Computed values

formula & symmetry & expt. & method & result \\
\hline
BaCo2P2 & I4/mmm, no. 139 & - & GGA-PBEsol & D_calc 6.17 g/cm3; density of states at the Fermi level 0.88 per eV per atom \\
YRhH3 & Pm-3m, no. 221 & - & r2SCAN meta-GGA & D_calc 6.67 g/cm3; E_coh 3.94 eV atom⁻¹; density of states at the Fermi level 0.304 per eV per atom \\
tetragonal BaNi2P4 & - & - & r2SCAN meta-GGA & D_calc 5.12 g/cm3; energy above the convex hull of competing phases -13 meV per atom; E_coh 4.31 eV atom⁻¹; density of states at the Fermi level 0.37 per eV per atom \\
irarsite (IrAsS) & P2_13, no. 198 & IrAsS (pyrite-type derivative): density 10.23 g/cm³ (298 K, X-ray density) & r2SCAN meta-GGA & D_calc 10.13 g/cm3; energy above the convex hull of competing phases 6 meV per atom; E_coh 5.01 eV atom⁻¹ \\